Compound	Symmetry	System	Method	E$_{g}$ (paramagnetic, DMFT optics) [eV]	Reflectivity at 633 nm (DMFT) [%]	DMFT absorption coefficient at 633 nm [per μm]	DMFT optical spectral weight below 0.5 eV relative to band theory [%]	DMFT solar absorptance of a flat metal surface [%]	Daylight transmittance of a 10 nm film of the metal from dynamical mean-field theory [%]
Bi2FeO6	P312	double counting: following, bands: pbesol, kelvin: 600, wavelength: 633	PBEsol+DMFT at 600 K with no U on the anions	0.0	23	17.8	53	74	61